Computed values

Formula; Symmetry; Case; Method; Density of states within about 0.4 eV of the Fermi level [states/eV per atom]
trigonal HfNb₇C₆Si₂; P3m1; W replacing Nb (WNb) (site 5 of 7), 14.3% W substitution; HISS; 0.270